First-principles data

I substituting for S in BaCu3S3 (R-3) (1 in 12) was studied in r2SCAN+SOC (remark: doubtful: it includes the strain energy of another functional's geometry), where its ΔE_sub equals 0.07 eV.

Within DFT (PBEsol), a neutral Cd_S center in tetragonal Yb₂CdS₄ (I4₁/amd) (28 atoms/cell) (remark: doubtful: a label or description may not fit the structure that was computed) is found to have an average DOS within approximately ±0.4 eV of the Fermi level of 4.061 states/eV per atom.